Simulation summary

Within HSE06 hybrid DFT, an O vacancy in a stack of monoclinic HfO2(010) sandwiched between Mo(110) electrodes (in m-HfO2, 6.7 Å from the outermost atomic plane of the electrode at interface 1, coordinated by 4 Hf, 9.4×10¹³ cm⁻²) (remark: one site in one model) is found to have a defect charge state with E_F aligned to the electrode Fermi level of 0.00 e, a Bader electrons gained by the electrode from the defect of 0.00 and a shortest Hf···Hf distance across the vacancy site of 3.38 angstrom.
Within ωB97X-D3(BJ), the gas-phase oxidative addition Ru(cymene) + Si2H6 → Ru(cymene)(SiH3)2 (cymene: p-cymene) (remark: a species has a lower, rearranged form; a species is a high-lying triplet, not what would really form) is found to have a Hirshfeld charge on Ru in the product of 0.16 e.
MoCl5 on pristine rutile-type SnO2(110) (coverage 0.78 per nm², reacted: split into MoCl3 (on O and Sn) and 2 × Cl (on Sn), 2 Mo-Cl bonds opened) was studied in r2SCAN+rVV10 (remark: not checked against measurements; depends on the slab's thickness; other products may be lower), where its reactive adsorption energy relative to the gas-phase molecule (negative = exothermic) equals -3.58 eV.
The recoil ejection of SiO from the surface of β-Si3N4(10-10) (bare, then 2 N exchanged for 3 O, 0.8/nm²) (one trajectory at a recoil energy of 14.74 eV, collective outward-normal kick to SiO including bridging ligands, 3 Si-N and 1 O-Si surface bonds, Si 1.21 Å below the highest atom, 1.32 nm² cell, 0 K) was studied in r2SCAN molecular dynamics, where its potential energy gained by the system at time 6.9 fs equals 2.81 eV, its potential energy gained by the system at time 15.03 fs equals 6.53 eV, its potential energy gained by the system at time 25.76 fs equals 8.23 eV, its potential energy gained by the system at time 41.68 fs equals 9.77 eV, its potential energy gained by the system at time 62.26 fs equals 11.86 eV and its potential energy gained by the system at time 84.2 fs equals 11.27 eV.
Within ωB97M-V/C-PCM//B3LYP-D4, the aqueous cleavage of the Si-O bond of Si(OH)2-O in the ring Si(OH)2O(Si(OH)2O) (a cluster model of strained SiO2) by water (helped by H3PO4) (associative attack at 1 molar etchant, with 3 more water molecules included explicitly) (remark: this method missed its lab check; the change with temperature is unreliable) is found to have a decadic logarithm of the Eyring–Polanyi rate per bond in s⁻¹ at 160 °C with etchant at 1 mol dm⁻³ of 4.9.
Within ωB97M-V//r2SCAN+rVV10, CO on bare Ge(111)-(2×2) featuring adatoms and rest atoms (coverage 0.60 per nm², reacted: its C on 2 Ge, inserted into a surface bond, and in the surface 1 Ge-Ge bond opened) (remark: the same calculation in r2SCAN+rVV10 missed its lab check; other products may be lower) is found to have a reactive adsorption energy relative to the gas-phase molecule (negative = exothermic) of -0.10 eV.
Within LAK on r2SCAN geometries, an O atom (bonded to 3 Ga; 3.80 Å from the defect) at an O vacancy with two H 3.9 and 4.1 Å away (charge 0; as two H on metals; the missing O was bonded to 3 Ga; the metals nearest to the vacant site are Ga at 2.1 Å, Ga at 2.1 Å, Ga at 2.8 Å, Ga at 2.9 Å and Ga at 2.9 Å) in amorphous In-Ga oxide (In:Ga = 1:5) (remark: such values missed their lab check; a learned potential made the glass; includes a lasting rearrangement of the glass) is found to have a ¹⁷O quadrupole coupling C_Q (eQV_zz/h) of 5.64 MHz.
A substitutional Ti impurity at the Al site complexed with a substitutional S impurity at the N site in wurtzite aluminium nitride (charge 0, spin 1, about C3v symmetry, nucleus: Al with 3 N at 1.85 to 1.87 Å and 1 S at 2.20 Å, 3.76 Å from the atom with the most spin, mean of 3 alike) was studied in r2SCAN on HSE06 geometries (remark: the isotropic part lacks core polarization), where its ²⁷Al isotropic hyperfine coupling constant equals 13.7 MHz and its b(²⁷Al) = (A_∥ − A_iso)/2 equals 1.19 MHz.